1. reaction SiI2* → SiI* + I* on Si-terminated ZrSi2(021) (axes c < a < b): r2SCAN+rVV10//rev-vdW-DF2 (remark: not checked against measurements) ΔEr (each adsorbed species calculated separately) -1.22 eV
2. Cp(ads) → cyclo[CCHCHCHCH](ads) + H(ads) on the Si-terminated (10-12) surface of NbSi2: RPBE//rev-vdW-DF2 (remark: not checked against measurements; the surface itself rearranges) ΔEr (each adsorbed species calculated separately) -0.25 eV
3. amorphous HfO2 at 6.7 OH per nm² with surface O-MoO2Cl* formed via O-H* + MoO2Cl2 → O-MoO2Cl* + HCl, reaction MoO2Cl* + H2 → MoHO2* + HCl, slab cell with a surface area of 1.19 nm²: optB88-vdW//r2SCAN+rVV10 (remark: not checked against measurements; one patch of a glass that a learned potential made) reaction energy between isolated reactants and isolated products 1.25 eV
4. reaction Ti(CH3CH(CH3)O)2* → Ti(CH3CH(CH3)O)(CH3C(CH3)O)* + H* on Si-terminated C54-TiSi2(111): RPBE//rev-vdW-DF2 (remark: this method puts whole depositions too far uphill) ΔEr (each adsorbed species calculated separately) 0.46 eV